Calculated properties

pristine Mo(110), tetrakis(dimethylamido)hafnium adsorbed on a full inhibitor layer of 3-hexyne (bound by hexyne → C6H9* + ½ H2; 3.3 per nm²), less one molecule per cell,, surface cell area 1.54 nm²
functional: r²SCAN+rVV10
shortest distance from the molecule's H to the surface's Mo: 2.50 Å
height of the precursor's Hf above the undisturbed layer's top heavy atom: 2.3 Å
net Bader charge of the adsorbed molecule: 0.01 e

silver (Ag) (space group Fm-3m), (111) cleavage through a layer of substitutional Cu on Ag sites, 1 Cu per 4 primitive in-plane unit cells (planar density 3.42 × 10¹⁴ cm⁻²), electrically neutral cell, fracture plane between layers initially 2.37 Å apart
functional: DFT-r2SCAN
rigid separation energy (at a rigid opening of 2.2 Å): 1.779 J/m²
rigid separation energy (rigidly separated, far apart): 1.994 J/m²

pristine Cu(111) surface, reaction SiH4 → SiH3* + H* (dissociative adsorption), 0.88 nm² supercell
functional: r²SCAN+rVV10
Si-H distance at the transition state (a bond that the reaction breaks): 1.89 Å
lower bound on the transition state's imaginary frequency: 441 cm-1

atomic Br adlayer on Si-terminated tetragonal WSi₂(112), supercell area of 1.24 nm²
functional: RPBE//rev-vdW-DF2
remark: not checked against measurements
mean formation energy per adsorbate (0.8 per nm², against Br2(g)): -1.81 eV
mean formation energy per adsorbate (3.2 per nm², against Br2(g)): -1.75 eV
mean formation energy per adsorbate (4.8 per nm², against Br2(g)): -1.69 eV

Cl at the Σ5 (001) twist grain boundary in fcc Ir, 0.74 nm² per solute atom
functional: RPBE
remark: the same calculation in r2SCAN missed its lab check
segregation energy from a substitutional site in bulk Ir (negative if bound) (most stable site): -1.84 eV

H-covered Si(001)-2×1 with rebonded SB steps, reaction BH3(g) + H* → BH2* + H2(g) (exchange with a surface group; the two bonds swap partners) at a surface Si atom that is rebonded to a step, 4.73 nm² cell
functional: HSE06-D3(BJ)//r²SCAN+rVV10
remark: not checked against measurements; a higher saddle may lie on the way; the saddle covers only a later part of the step
activation barrier (from the adsorbed state): 0.73 eV
transition-state energy (relative to the separated reactants): -0.17 eV

α-cristobalite SiO₂(101) surface with 4.9 single silanol groups per nm², band of the bend of OH bonded to Si (the 2nd highest in wavenumber of 3 such; one mode per cell) at the reacting site after the step O-H* + Si(nPr)(OMe)3 → O-Si(nPr)(OMe)2* + MeOH, 1.6 nm² surface cell
functional: rev-vdW-DF2
remark: such values missed their lab check in r2SCAN+rVV10; the product may have lower forms
harmonic wavenumber: 1002 cm-1

amorphous indium gallium zinc oxide with an atomic ratio of In:Ga:Zn = 5:1:6, Zn atom (bonded to 4 O at 1.86 to 2.19 Å), melt-quench model no. 1, without defects
functional: DFT-r2SCAN
remark: such values missed their lab check; a learned potential made the glass
quadrupole coupling C_Q of ⁶⁷Zn: 36.7 MHz
field-gradient asymmetry η: 0.49

splitting of chemisorbed SiBrCl into adsorbed SiBr and a chlorine adatom on Si-terminated MoSi₂(112) with the tetragonal structure
functional: optB88-vdW//rev-vdW-DF2
remark: the same calculation in rev-vdW-DF2 missed its lab check
activation barrier from the adsorbed reactant: 0.31 eV

amorphous Ga-Zn oxide (Ga:Zn = 2:1), O atom (neighbours Ga at 1.79 Å (which has 4 O), Ga at 1.85 Å (3 O), Zn at 1.95 Å (4 O); 2.83 Å from the defect) at an O vacancy holding one H (charge 0; as H on metal; the missing O was bonded to 2 Ga and 1 Zn; nearest metals Ga at 1.8 Å, Ga at 2.1 Å, Zn at 2.4 Å, Ga at 3.6 Å and Ga at 3.6 Å)
functional: LAK on r²SCAN geometries
remark: not checked against measurements; a learned potential made the glass; it may ionize in a larger cell; this form is never the stable one in HSE06
isotropic ¹⁷O hyperfine coupling: -67.8 MHz
principal ¹⁷O hyperfine value (smallest in size): -59.8 MHz
principal ¹⁷O hyperfine value (middle in size): -60.1 MHz
principal ¹⁷O hyperfine value (largest in size): -83.5 MHz

atomic O adsorbed on clean Rh(111), at an adsorbate coverage of 1.01 per square nanometre
functional: rev-vdW-DF2
shortest bond from adsorbate O to surface Rh: 1.98 Å

aqueous-phase Si–Si bond scission by water (aided by H₃PO₄) in the SiH₂(SiH₃)-SiH₃ cluster model of Si, 3 additional explicit H₂O, etchant at 1 mol L⁻¹, alternative pathway (direct, no adduct) rather than the lowest found
functional: LC-ωPBE-D3(BJ)/SMD//B3LYP-D4
remark: this method missed its lab check
Gibbs energy barrier at 25 °C (largest rise from the reactants or any minimum reached first): 164.7 kJ/mol

silicon carbide (SiC) (space group F-43m), carbon recoil atom, primary knock-on atom with 4 bonds to silicon, 0 K simulation cell of 184 atoms, launched roughly 3° off [111] and 68° from head-on toward a bonded neighbor, launch line passing 1.6 Å from the silicon atom 3.2 Å ahead
functional: r²SCAN molecular dynamics
remark: not checked against measurements; from the kinematics of one head-on collision with a free atom
minimum H ion energy to give the threshold recoil (for any lasting damage): 68.9 eV
minimum He ion energy to give the threshold recoil (for any lasting damage): 26.3 eV
minimum B ion energy to give the threshold recoil (for any lasting damage): 19.8 eV
minimum F ion energy to give the threshold recoil (for any lasting damage): 20.8 eV
minimum Ar ion energy to give the threshold recoil (for any lasting damage): 27.7 eV
minimum As ion energy to give the threshold recoil (for any lasting damage): 41.4 eV

gaseous SiHEt3, name: triethylsilane
functional: ωB97M-V//ωB97X-D3(BJ)
change in the cation's energy on relaxing from the neutral's geometry: -0.90 eV

gas-phase dissociative ionization e⁻ + LaCl2(OiPr) → LaCl2 + OiPr⁺ (rearranged) + 2 e⁻
functional: B2GP-PLYP-D3(BJ)//ωB97X-D3(BJ)
remark: not checked against measurements
thermochemical threshold energy at 0 K: 10.64 eV

polar orthorhombic (Pca21) Hf0.5Zr0.5O2 with Ca on 3.12% of the cation sites, compensating vacancies on 1.56% of the O sites and uncompensated vacancies on 1.56% of the O sites, stress-free, one quasi-random Zr16Hf15CaO62 cell, uniform polarization reversal with oxygen crossing the cation planes, through Pbcm
functional: HSE06 on r²SCAN+rVV10 geometries
remark: not checked against measurements
switching barrier: 178.5 meV per formula unit

gas-phase reaction Nb(NtBu)Me3 → Nb(NtBu)Me2 + Me
functional: r²SCAN-D4//PBE0-D3(BJ)
remark: not checked against measurements
bond dissociation enthalpy at 298 K: 287.8 kJ/mol

aniline adsorbed on fluorinated rutile TiO2(110), with 5.2 terminal F and 5.2 bridging F per nm², molecularly adsorbed at 0.87 per nm²
functional: r²SCAN+rVV10
remark: not checked against measurements; the gap nearly closes, so it's sensitive to the cell and method; depends on the slab's thickness; the surface is metastable, as it has a lower form
adsorption energy (negative if bound): -1.15 eV

gas-phase reaction ScCl3(SMe2) → ScCl3 + Me2S
functional: a collision-limit estimate on r²SCAN-D4//PBE0-D3(BJ)
remark: not checked against measurements
log10 of an upper bound on the high-pressure rate constant in s⁻¹ (200 °C): 3.5
log10 of an upper bound on the high-pressure rate constant in s⁻¹ (300 °C): 6.0
log10 of an upper bound on the high-pressure rate constant in s⁻¹ (400 °C): 7.7

monoclinic zirconia, chlorine incorporated on the oxygen sublattice, ground-state structure at each charge state q
functional: DFT-HSE06
remark: not checked against measurements
transition level above valence band (+1/0): 4.88 eV
pressure coefficient of the transition level's height above the valence band (+1/0): 10 meV/GPa
pressure coefficient of the transition level's depth below the conduction band (+1/0): -14 meV/GPa

the reaction CNH2* → CNH* + H* on Al/Sc-terminated Al3Sc(111)
functional: harmonic transition-state theory on RPBE//rev-vdW-DF2
log10 of the forward rate constant in s⁻¹ (200 °C): 3.3
log10 of the forward rate constant in s⁻¹ (300 °C): 5.1
log10 of the forward rate constant in s⁻¹ (400 °C): 6.3
log10 of the backward rate constant in s⁻¹ (300 °C, per site at unit coverages): 5.2

adsorbed CH₃C(CH₂)O on Ru(10-15)
functional: r²SCAN+rVV10//rev-vdW-DF2
remark: the same calculation in rev-vdW-DF2 missed its lab check
formation energy (against CH4(g), H2O(g) and H2(g)): 1.40 eV

the reactant complex of the gas-phase oxidative addition IrCl(CO)3 + NH3 → IrH(NH2)Cl(CO)3, singlet
functional: ωB97M-V//ωB97X-D3(BJ)
remark: not checked against measurements
enthalpy at 298 K relative to the separated reactants: -19.8 kJ/mol

pseudomorphic Pd on Cu(100)
functional: DFT-PBEsol
remark: the same calculation in r2SCAN+rVV10 missed its lab check on wetting
energy per atom to add monolayer 1 from the unstrained bulk metal (negative if it wets): -0.03 eV
energy per atom to add monolayer 2 from the unstrained bulk metal: 0.19 eV
energy per atom to add monolayer 3 from the unstrained bulk metal: 0.16 eV
change in surface energy from the first monolayer, against the bulk metal: -0.07 J/m²
binding energy per atom of the first monolayer against free atoms (positive if bound): 4.47 eV
energy per atom to bury the first monolayer under the substrate's top layer: 0.02 eV